Calculated properties

Calculations on Tm3Sb (P42/n, tetragonal) with r2SCAN+rVV10 yield a color coordinate L* of 72, an a* value of 2, a b* of 8 and a CIELAB chroma C* of 8.
With HSE06 hybrid DFT, we obtain for Rb6O(PO4)Cl (F-43m, cubic) a calculated band gap Eg of 3.00 eV.
With r2SCAN shifted to the HSE06 gap, we obtain for SrSnO3 (R-3c, rhombohedral) a direct optical absorption onset E_onset at 1 μm⁻¹ of 4.02 eV, a calculated absorption onset relative to the band gap of 0.54 eV, a direct optical absorption onset E_onset at 10 μm⁻¹ of 4.55 eV, a direct absorption coefficient at 589 nm of 0.00 per μm and a η_max of an ideal 0.5 μm thick solar cell (direct transitions only) of 0.0 %.
With r2SCAN meta-GGA, we obtain for EuPtGe (P213, cubic) a magnetisation μ0M of 1.16 T and a spin polarisation at the Fermi level of 63 %.
With r2SCAN meta-GGA, we obtain for CuZr6N4 (Cmcm, orthorhombic) a volume per atom of 14.1 Å³ per atom.
Calculations on Cs2SrAs2O7 (C2/c, monoclinic) with r2SCAN meta-GGA yield an average Bader charge of Cs of 0.88 e, an average Bader charge of Sr of 1.70 e, an average Bader charge of As of 2.78 e and an average Bader charge of O of -1.29 e.
With r2SCAN meta-GGA, we obtain for Nb4InSiC2 (P-6m2, hexagonal) an average interband ε₂ between 800 and 2500 nm of 38.
Calculations on KCrO3F (P1) with r2SCAN meta-GGA yield a calculated direct band gap of 3.04 eV.
Calculations on CaAg3Au (I4mm) with r2SCAN meta-GGA yield a σ_abs/V for a small spherical nanoparticle in water at λ = 400–700 nm of 39 μm²/μm³ and a σ_abs/V for a small spherical nanoparticle in water at λ = 700–1350 nm of 5.3 μm²/μm³.
Calculations on Ba2Ga7Ge (P-4m2) with r2SCAN meta-GGA yield a barium 5d density of states at the Fermi energy per eV per barium atom of 0.16, a gallium 4s density of states at the Fermi energy per eV per gallium atom of 0.038, a gallium 4p density of states at the Fermi energy per eV per gallium atom of 0.20, a germanium 4s density of states at the Fermi energy per eV per germanium atom of 0.073 and a germanium 4p density of states at the Fermi energy per eV per germanium atom of 0.23.
With r2SCAN+rVV10, we obtain for CsAtCl2 (R-3m, rhombohedral) an electric field gradient Vzz at Cs of 2.81 ×10²¹ V/m², a Cs quadrupolar asymmetry parameter ηQ of 0.00, a Cs quadrupolar coupling constant CQ (absolute value) of 0.233 MHz, a highest nuclear quadrupole resonance frequency of cesium of 0.050 MHz, an electric field gradient Vzz at At of 396 ×10²¹ V/m² and an At quadrupolar asymmetry parameter ηQ of 0.00.
With r2SCAN meta-GGA, we obtain for WNi12Al3 (P4/mmm, tetragonal) an average Bader charge of W of 0.86 e, an average Bader charge of Ni of -0.57 e and an average Bader charge of Al of 2.01 e.